Calculated properties

Crystal, Symmetry, Method, Mean on-site interatomic force constant (IFC) for Ba [N/m], Mean on-site interatomic force constant (IFC) for B [N/m], Mean on-site interatomic force constant (IFC) for Se [N/m]
BaB2Se4, "Cc, monoclinic", r2SCAN+rVV10, 48, 241, 169